{"compound": "α-quartz SiO2(0001) with a geminal silanol density of 9.7 nm⁻²", "system": "Cl atom (bonded to B; one of 3 alike) of intact adsorbed BCl3, θ = 0.70 nm⁻²", "method": "r2SCAN ΔSCF on r2SCAN+rVV10 geometries", "remark": "not checked against measurements", "Cl 2p3/2 XPS chemical shift referenced to the Cl atom bonded to B in the free BCl3 molecule [eV]": -2.01, "initial-state Cl 2p3/2 chemical shift referenced to B-bonded Cl in the free BCl3 molecule [eV]": -1.10, "final-state term of ΔBE(Cl 2p3/2) vs. gas-phase BCl3 (reference Cl bonded to B) [eV]": -0.91}
{"compound": "0.25 ML O(hcp)/Ru(0001)-(2×2)", "system": "Cl atom (bonded to 3 Ru of the surface) of reacted MoCl5 (split into Cl4Mo (on Ru) and Cl (on Ru)), θ = 0.99 nm⁻²", "method": "PBEsol ΔSCF on r2SCAN+rVV10 geometries", "remark": "not checked against measurements; other products may be lower", "Cl 2p3/2 core-electron binding energy shift (ΔCEBE) relative to Cl bound to H in an isolated HCl molecule once the adsorbate-free substrate's work function is added [eV]": -3.57}
{"compound": "bare Si(100) slab with p(2×2) dimer buckling", "system": "Cl atom (in Cl2OW; bonded to W; one of 2 alike) of reacted WOCl4 (split into Cl2OW (on Si) and 2 × Cl (on Si)), θ = 0.85 nm⁻²", "method": "HSE06 ΔSCF on r2SCAN+rVV10 geometries", "remark": "not checked against measurements; other products may be lower; less sure, as electrons probably drifted into a level that the hole pulls down", "Cl 2p3/2 XPS chemical shift referenced to the Cl atom bonded to W in the free WOCl4 molecule [eV]": -1.71}
{"compound": "(0001) face of beta-Si3N4 bearing 6.0 NH2 and 6.0 NH species per square nanometre", "system": "Cl atom (in Cl3Hf; bonded to Hf; accepting an H bond from N; one of 2 alike) of the adsorbed product of the step N-H* + HfCl4 → N-HfCl3* + HCl, θ = 0.67 nm⁻²", "method": "PBEsol ΔSCF on r2SCAN+rVV10 geometries", "remark": "not checked against measurements; the product may have lower forms", "Cl 2p3/2 XPS chemical shift referenced to the Cl atom bonded to Hf in the free HfCl4 molecule [eV]": -4.48}